Simulation summary

Within PBEsol on rescaled r²SCAN geometries, a suspended (001)-oriented film, 3.08 nm in thickness, of tetragonal Pt2Si in I4/mmm (21-atomic-layer slab, Si termination on both surfaces, 300 K, current ∥ [110]) (remark: not checked against measurements) is found to have a ballistic conductance per unit width at E − E_F = -0.2 eV of 16.5 G₀/nm, a ballistic conductance per unit width at E − E_F = -0.1 eV of 15.3 G₀/nm, a ballistic conductance per unit width at E − E_F = +0.1 eV of 14.6 G₀/nm and a ballistic conductance per unit width at E − E_F = +0.2 eV of 14.1 G₀/nm.
A Pt_Si center in zinc-blende SiGe (an ordered alloy, charge +1, spin 1/2, about C3v symmetry, nucleus: Ge with 3 Si at 2.39 to 2.40 Å and 1 Pt at 2.42 Å, 2.42 Å from the atom with the most spin) was studied in DFT-HSE06 (remark: sensitive to the k-mesh; the isotropic part lacks core polarization), where its isotropic hyperfine coupling A_iso of the ⁷³Ge nucleus equals -40.5 MHz and its uniaxial part (A∥ − A_iso)/2 of the Ge-73 hyperfine tensor equals -11.7 MHz.
Within HISS, a Te_O center in bixbyite In2O3 (total magnetic moment 0 μB for q = +2 and 1 μB for q = +1) (remark: one charge is never the lowest (negative U); this method missed its lab check) is found to have a (2+/+) thermodynamic transition level above the valence band edge of 2.88 eV and a (2+/+) thermodynamic transition level below the conduction band edge of 0.66 eV.
Within DFT-PBEsol, diffusion of the interstitial N along the (103)[010] symmetric tilt grain boundary in C11b MoSi2 (remark: not checked against measurements) is found to have an energy barrier to migration along [010] of 0.82 eV, an energy barrier to migration along [-301] of 1.88 eV, a lowest activation energy for migration along the boundary minus that in the bulk of -0.12 eV and a migration barrier in the easiest direction minus the bulk's, plus the segregation energy of -1.33 eV.